Crystal, Symmetry, Functional, Result
NbPSe, Immm, DFT-r2SCAN, plasma energy in r2SCAN 2.98 eV; resistivity at 300 K of a square wire 8 nm wide in r2SCAN 60.1 μΩ cm; phonon-limited resistivity at 77 K by Ziman's formula in r2SCAN 6.40 μΩ cm; Drude lifetime of the electrons at 300 K in r2SCAN 9.8 fs; rise of the phonon-limited resistivity with temperature at 300 K in r2SCAN 0.390 % per K; ratio of the highest to the lowest resistivity by direction in r2SCAN 2.05
monoclinic Ti₄Ge₃Si, P2₁/m, DFT-r2SCAN, plasma energy in r2SCAN 2.02 eV; resistivity at 300 K of a square wire 8 nm wide in r2SCAN 72.8 μΩ cm; phonon-limited resistivity at 77 K by Ziman's formula in r2SCAN 3.17 μΩ cm; Drude lifetime of the electrons at 300 K in r2SCAN 38.6 fs; rise of the phonon-limited resistivity with temperature at 300 K 0.394 % per K; ratio of the highest to the lowest resistivity by direction in r2SCAN 1.09
Heusler AlHfNi₂, -, "the bands' velocities (r2SCAN, with PBEsol's spin-orbit correction)", plasma energy in r2SCAN 4.61 eV
La3Pt2, R-3, DFT-r2SCAN, plasma energy in r2SCAN 2.18 eV; resistivity at 300 K of a square wire 8 nm wide in r2SCAN 242.0 μΩ cm; phonon-limited resistivity at 77 K by Ziman's formula in r2SCAN 49.68 μΩ cm; Drude lifetime of the electrons at 300 K in r2SCAN 4.7 fs; rise of the phonon-limited resistivity with temperature at 300 K in r2SCAN 0.339 % per K; ratio of the highest to the lowest resistivity by direction 1.04
Th2Cu7Ga3, P2/m, DFT-r2SCAN, plasma energy in r2SCAN 4.22 eV; resistivity at 300 K of a square wire 8 nm wide in r2SCAN 37.8 μΩ cm; phonon-limited resistivity at 77 K by Ziman's formula in r2SCAN 4.72 μΩ cm; Drude lifetime of the electrons at 300 K 10.7 fs; rise of the phonon-limited resistivity with temperature at 300 K in r2SCAN 0.352 % per K; ratio of the highest to the lowest resistivity by direction in r2SCAN 1.25
monoclinic Pd₅B₂, C2/c, DFT-r2SCAN, plasma energy in r2SCAN 4.26 eV; resistivity at 300 K of a square wire 8 nm wide in r2SCAN 33.8 μΩ cm; phonon-limited resistivity at 77 K by Ziman's formula in r2SCAN 3.07 μΩ cm; Drude lifetime of the electrons at 300 K in r2SCAN 14.0 fs; rise of the phonon-limited resistivity with temperature at 300 K 0.378 % per K; ratio of the highest to the lowest resistivity by direction in r2SCAN 1.32
monoclinic Ir₂Sc₆O, P2₁/c, DFT-r2SCAN, plasma energy in r2SCAN 1.71 eV; resistivity at 300 K of a square wire 8 nm wide in r2SCAN 230.1 μΩ cm; phonon-limited resistivity at 77 K by Ziman's formula in r2SCAN 41.21 μΩ cm; Drude lifetime of the electrons at 300 K in r2SCAN 7.4 fs; rise of the phonon-limited resistivity with temperature at 300 K 0.357 % per K; ratio of the highest to the lowest resistivity by direction in r2SCAN 1.46
W6Mo, R-3, "the bands' velocities (r2SCAN, with PBEsol's spin-orbit correction)", plasma energy in r2SCAN 6.30 eV